Computed values

With r²SCAN with semicore states, we obtain for an In atom (bonded to 5 O at 2.07 to 2.34 Å) in a-In–Ga–Zn–O with cation ratio In:Ga:Zn = 2:3:1 (non-defective cell, melt-quench realization 8) (remark: such values missed their lab check, which had only other elements; a learned potential made the glass) a ¹¹⁵In quadrupolar coupling constant C_Q of 339 MHz.

With HISS, we obtain for V_Si near the interface of HfO<sub>2</sub>/SiO<sub>2</sub> on Si(001) (7.2 Å into the Si from interface 1, upper (001) face of Si against SiO<sub>2</sub>, site bonded to 4 Si, E<sub>F</sub> at the Si VBM, vs. Si) (remark: one site in one model; a nearby site is lower; a lower state of another sort isn't counted; not checked against measurements) an E<sub>form</sub>(q = +2) of 4.25 eV, an E<sub>form</sub>(q = +1) of 4.22 eV and an E<sub>form</sub>(q = 0) of 4.77 eV.

With LAK ΔSCF on r²SCAN geometries, we obtain for a metal with a share of the trapped electrons at interstitial H (charge -1; with two electrons trapped on metals) in a-Ga-Zn-O (cation ratio Ga:Zn = 1:5) (remark: not checked against measurements; a learned potential made the glass; without the cell's charged background, about 0.2 eV higher per unit of positive charge; some sites may ionize in a larger cell; most sites include a lasting rearrangement of the glass; most sites are probably less stable than at charge +1) a Ga 2p XPS binding-energy shift from the element's average in the defect-free film (mean over 11 Ga-occupied sites) of -0.55 eV, a lowest Ga 2p binding energy shift among 11 Ga sites with respect to the Ga average in the defect-free film of -1.06 eV and a highest gallium 2p binding-energy shift among the 11 sites occupied by gallium, with that element's mean in the defect-free film taken as zero of -0.21 eV.

Calculations on an O atom (bonded to 3 In and 1 Zn; 2.58 Å from the defect) at an O vacancy with one H 2.2 Å away (charge -1; as H on metal; the missing O was bonded to 2 In and 1 Zn; the metals nearest to the vacant site are In at 1.6 Å, In at 1.8 Å, Zn at 2.3 Å, In at 3.2 Å and In at 3.3 Å) in amorphous In-Zn oxide (In:Zn = 1:1) with r2SCAN (remark: such values missed their lab check; a learned potential made the glass; the structure isn't a minimum in HSE06; it may ionize in a larger cell; metals trap two of the electrons, and in HSE06 such forms are almost never as stable as charge +1) yield a ¹⁷O quadrupolar coupling constant C_Q of -1.35 MHz and a η<sub>Q</sub> of 0.69.

With r2SCAN, we obtain for a Ga atom (bonded to 4 O; 3.77 Å from the defect) at an O vacancy holding one H (charge +1; as H on metal; the missing O was bonded to 4 In; nearest metals In at 2.0 Å, In at 2.2 Å, In at 2.4 Å, In at 2.6 Å and In at 3.3 Å) in a-In-Ga-O (cation ratio In:Ga = 3:1) (remark: such values missed their lab check; a learned potential made the glass) a C_Q(⁷¹Ga) of -26.8 MHz and a η<sub>Q</sub> of 0.78.

Calculations on a Si monomer on Ir(100) with transition-state theory on r²SCAN+rVV10 (remark: this method missed its lab check on barriers; the prefactor is assumed, and may be tenfold off) yield an exchange rate per path with a surface atom at 25 °C of 1.1e-08 s⁻¹, an exchange rate per path with a surface atom at 100 °C of 0.00018 s⁻¹, an exchange rate per path with a surface atom at 250 °C of 11 s⁻¹ and an exchange rate per path with a surface atom at 400 °C of 4900 s⁻¹.

Calculations on a vanadium-for-In substitution in bixbyite indium(III) oxide (charge +1, spin 1/2, on the In site with 6 O at a mean 2.19 Å, about C2 symmetry, nucleus: In with 6 O at 2.13 to 2.26 Å, 3.35 Å from the atom with the most spin, mean of 2 alike) with PBEsol on HSE06 geometries (remark: the sign means little, as η is near 1) yield a ¹¹⁵In nuclear quadrupole coupling constant of 93.2 MHz.

Calculations on the reaction AlI4* → AlI3* + I* on Al-terminated Al3Ti(110) with rev-vdW-DF2 (remark: this method missed its lab check; a pose with a barely broken bond is lower) yield an activation energy from the adsorbed reactant of 0.50 eV.

With ωB97M-V/C-PCM//B3LYP-D4, we obtain for the aqueous cleavage of the Ta-N bond of TaO(OH)2-NHTaO(OH)2 (a cluster model of the oxidised surface of a nitride of Ta) by H3PO4 (3 further explicit waters, etchant at 1 mol/L, an alternative to the lowest path found, a path on which the metal first binds the new group) (remark: this method missed its lab check; the metal has fewer neighbors than in many solids, so may react far more easily than its film; the metal may hold too few waters; ωB97M-V's barriers on metals are below measured ones; forms with a further bridge, which can be much lower, were left out) a Gibbs free energy barrier at 25 °C (largest rise from the reactants or any preceding minimum) of 75.6 kJ mol⁻¹.

Calculations on the Ta(CH<sub>2</sub>)(CH<sub>3</sub>)<sub>2</sub>Cl<sub>2</sub> + H<sub>2</sub> abstraction channel of the gas-phase H + Ta(CH<sub>3</sub>)<sub>3</sub>Cl<sub>2</sub> reaction with r²SCAN-D4//ωB97X-D3(BJ) (remark: the same calculation in ωB97M-V missed its lab check on transition metals' reaction enthalpies) yield a ΔH<sub>r</sub>(T = 298 K) of -41.5 kJ mol⁻¹.

With rev-vdW-DF2, we obtain for Ru(acac)3 adsorbed on Al/Ru-terminated RuAl(110) (acac: acetylacetonate) a shortest ruthenium-ruthenium bond from adsorbate to surface of 2.64 Å, a shortest Ru–Al bond length between adsorbate and surface of 2.66 Å, a shortest C–Ru bond length between adsorbate and surface of 2.17 Å, a shortest O–Al bond length between adsorbate and surface of 1.91 Å, a shortest O–Ru bond length between adsorbate and surface of 2.05 Å and a r<sub>max</sub>(C–C), adsorbate-internal bonds of 1.52 Å.

With DD-RSH-CAM, we obtain for a K-for-Ga substitution (K<sub>Ga</sub>) in Ga<sub>3</sub>AlP<sub>4</sub> (P-43m, #215) (ordered alloy) (remark: a further charge may be stable) a most positive stable charge state of 1 e and a lowest value of q among the stable charge states of -2 e.

With LAK with a full core hole on r²SCAN geometries, we obtain for an O atom (neighbours Ga at 1.85 Å (which has 4 O), Ga at 1.99 Å (5 O), In at 2.23 Å (6 O), In at 2.47 Å (5 O); 3.33 Å from the defect) at an O vacancy (charge +2; the missing O was bonded to 2 Ga and 1 Zn; nearest metals Zn at 2.3 Å, Ga at 2.5 Å, Ga at 2.7 Å, In at 3.3 Å and Ga at 3.8 Å) in low-density amorphous structure of InGaZnO<sub>4</sub> at 5.24 grams per cubic centimetre (1 eV smearing, energy calibration from the experimental ZnO peak position) (remark: such values missed their lab check; a learned potential made the glass; includes a lasting rearrangement of the glass) an O K-edge onset energy (σ = 0.25 Mb) of 531.99 eV, an E<sub>centroid</sub> (O K-edge XAS, 528–548 eV) of 538.70 eV, a position of the 1st of 5 absorption peaks at the O K edge of 533.7 eV, a position of the 2nd of 5 oxygen K-edge absorption peaks of 534.9 eV, an O K-edge absorption peak energy (3rd of 5 peaks) of 537.2 eV and an energy of the 4th of 5 peaks in the oxygen K-edge X-ray absorption spectrum of 539.6 eV.

With HISS, we obtain for P substituting for In near the interface of Al<sub>2</sub>O<sub>3</sub> with In-terminated InP(001) (interface 1, upper (001) surface of InP, cation-terminated, adjoining Al<sub>2</sub>O<sub>3</sub>: site 0.4 Å within InP, bonded to 3 O + 2 P) (remark: one site in one model; shallow levels aren't counted; includes a wider rearrangement of the stack; a charge may be bound only by the small cell) a most stable defect charge state with the Fermi energy at the valence-band maximum of InP of 2 e and a charge state with the lowest formation energy for E<sub>F</sub> at the CBM of InP of 0.00 e.

With r2SCAN, we obtain for tantalum- and nitrogen-doped tetragonal Hf<sub>0.5</sub>Zr<sub>0.5</sub>O<sub>2</sub> (space group P42/nmc) with Ta on 12.5% of the cation sites and N on 6.25% of the anion sites (zero external stress, random alloy modelled by one Hf<sub>14</sub>Zr<sub>14</sub>Ta<sub>4</sub>O<sub>60</sub>N<sub>4</sub> SQS) (remark: the same calculation in r2SCAN+rVV10 missed its lab check; the tetragonal cell is distorted, and is tetragonal only on average) a mean static relative permittivity at constant strain of 59.5, a smallest principal component of the clamped static dielectric tensor of 19.5, an intermediate principal value of the clamped static dielectric tensor of 65.1 and an ε<sub>max</sub>^S (static, largest principal value) of 94.0.

With r²SCAN+rVV10, we obtain for the reaction 1/2 H2(g) → H(surface) on GaN(10-10) + 8.1 H/nm² (adsorbed on the bare surface) (0.99 nm² slab cell) (remark: not checked against measurements) a mean energy change of the reaction on going from zero to this coverage of -0.98 eV and a coverage-averaged reaction energy, 6.1 nm⁻² → this coverage of -1.01 eV.